{"formula": "a-InGaZnO (In:Ga:Zn = 3:2:1)", "case": "H atom (of a hydroxyl; nearest O at 0.967 and 2.72 Å; its O has Ga at 1.91 Å (which has 5 O), In at 2.24 Å (6 O)) at an O vacancy holding two H (charge +2; as one H on metal and a hydroxyl; the missing O was bonded to 2 In and 1 Zn; nearest metals In at 1.9 Å, Zn at 2.3 Å, In at 2.6 Å, Ga at 2.9 Å and Ga at 3.3 Å)", "xc": "r2SCAN", "remark": "such values missed their lab check, which had only other elements; a learned potential made the glass", "²H quadrupole coupling constant C_Q [MHz]": 0.300, "η (EFG)": 0.06}
{"formula": "amorphous ternary oxide containing indium and zinc in a mole ratio of 1 to 5", "case": "O atom (of a hydroxyl; neighbours Zn at 1.97 Å (which has 5 O), Zn at 2.03 Å (5 O), Zn at 2.10 Å (5 O); H at 0.969 Å; 0.97 Å from the defect) at interstitial H (charge +1; as a hydroxyl; nearest metals Zn at 2.4 Å, Zn at 2.5 Å, Zn at 2.6 Å, Zn at 2.6 Å and Zn at 2.7 Å)", "xc": "HSE06 ΔSCF on r2SCAN geometries", "remark": "a learned potential made the glass; includes a lasting rearrangement of the glass; without the cell's charged background, about 0.2 eV higher per unit of positive charge", "O 1s binding energy relative to the average for oxygen in the defect-free film [eV]": 1.29}
{"formula": "clean monoclinic HfO2(001) surface", "case": "N atom (bonded to 2 H and C, and to Hf of the surface; donating an H bond to O) of intact adsorbed aniline, adsorption density 0.95 nm⁻²", "xc": "r2SCAN ΔSCF on r2SCAN+rVV10 geometries", "remark": "not checked against measurements; the surface is metastable, as it has a lower form", "N 1s binding energy minus that of N bonded to 2 H and C in gas-phase aniline [eV]": 0.49, "initial-state part of the N 1s shift (relative to N bonded to 2 H and C in gaseous aniline) [eV]": 1.95, "final-state (screening) part of the N 1s shift (relative to N bonded to 2 H and C in gaseous aniline) [eV]": -1.46}
{"formula": "Ir(CH2CHCH2)2* + H* → Ir(CH2CHCH2)* + CH3CHCH2* step on the (110) surface of IrAl with mixed Al/Ir termination", "xc": "rev-vdW-DF2", "remark": "this method puts whole depositions too far uphill; a bond is so stretched that an adsorbate may be little more than its pieces", "Δ_rE for separately adsorbed species [eV]": -0.07}
{"formula": "Pca2_1 ZrO2 (001) slab in vacuum (6 cation layers)", "case": "polar axis c, with 1 × (O²⁻ added on the positive face and O²⁻ taken off on the negative face) per 27 Å² cell, faces named by its polarization as cut", "xc": "one-shot HSE06 on r2SCAN+rVV10 orbitals and geometries", "remark": "not checked against measurements; the film left that phase as it relaxed, and what it became depends on the search; rough, as the bare film leaves this phase", "reaction energy per pair of charges placed on the surfaces, relative to the clean slab (negative if favourable) [eV]": 0.025}
{"formula": "dissociative electron ionisation of an isolated MnI(CO)2 molecule into MnI(CO)⁺, neutral CO and 2 outgoing electrons", "xc": "B2GP-PLYP-D3(BJ)//ωB97X-D3(BJ)", "remark": "not checked against measurements; spin-contaminated", "minimum energy thermochemically required for the reaction at 0 K [eV]": 7.46}
{"formula": "gas-phase reaction AlH2(N(CH3)2) → AlH2(CH3NCH2) + H", "xc": "r2SCAN-D4//PBE0-D3(BJ)", "remark": "not checked against measurements", "ΔH_rxn at 298 K [kJ mol⁻¹]": 356.9}
{"formula": "the gas-phase reaction Co(CO)4 → Co(CO)3 + CO", "xc": "r2SCAN-D4//PBE0-D3(BJ)", "remark": "the same calculation in ωB97M-V missed its lab check", "ΔH_rxn at 298 K [kJ mol⁻¹]": 154.0}